{"compound": "MgMnSe2O8", "space_group": "I-4m2", "system": "neutral Mg-on-Se antisite (site 2 of 2), 36-atom cell", "method": "MVS", "total magnetic moment per cell [μ_B]": 11, "maximum site-projected spin moment [μ_B]": 4.589}
{"compound": "ordered Sn0.5GeSi1.5N4", "space_group": "#44", "system": "neutral V_N (next to 2 Ge and 2 Si), 28-atom cell", "method": "N12", "remark": "doubtful", "total magnetic moment per cell [μ_B]": 0.408, "maximum site-projected spin moment [μ_B]": 0.070}
{"compound": "Mo3ReS6Te2", "space_group": "Pmm2", "system": "Cl substituting for S (site 2 of 3), 8.33% Cl", "method": "SG4", "density of states within about 0.4 eV of the Fermi energy [states/eV per atom]": 0.236}
{"compound": "Ti6MnP2(10-10)", "space_group": "#189", "system": "17.6 Å film", "method": "r2SCAN", "remark": "doubtful", "nearest-neighbor distance averaged over all atoms [Å]": 2.483, "z_max − z_min of the slab's atomic positions [Å]": 16.24, "minimum atomic pair distance r_min [Å]": 2.338}
{"compound": "Pd5Cu4(101)", "space_group": "#139", "system": "6.7 Å film", "method": "PBEsol", "density of states within about 0.2 eV of the Fermi energy [states/eV per atom]": 0.977}
{"compound": "ZnSe(101)", "space_group": "#136", "system": "10.4 Å film", "method": "HSE06", "EA [eV]": 3.42, "experimental value": "ZnSe (cubic, F-43m): electron affinity = 4.09 eV"}
{"compound": "Pb4SnSe5", "space_group": "#166", "method": "HSE06", "cell length a [Å]": 4.342, "lattice parameter c [Å]": 53.20}
{"compound": "Pd8Zn2As(001)", "space_group": "#71", "system": "6.6 Å film", "method": "HSE06", "density of states within about 0.2 eV of the Fermi energy [states/eV per atom]": 0.333}
{"compound": "Sr3SiO5", "space_group": "#130", "method": "PBEsol+D3(BJ)", "remark": "doubtful: it includes the strain energy of another functional's geometry", "formation energy [eV atom⁻¹]": -3.16}
{"compound": "ordered Zr0.5Ti0.5Pd3", "space_group": "#194", "method": "rev-vdW-DF2", "remark": "doubtful: it includes the strain energy of another functional's geometry", "formation energy [eV atom⁻¹]": -0.74}
{"compound": "Fe3Ge", "space_group": "Pm-3m", "method": "r2SCAN", "formation energy [eV atom⁻¹]": -0.08}
{"compound": "Hf4Ag3PdCu4", "space_group": "#107", "method": "MACE-MPA-0 (machine-learned potential)", "polycrystalline transverse sound velocity [km s⁻¹]": 1.926, "elastic Debye temperature θD [K]": 251.7}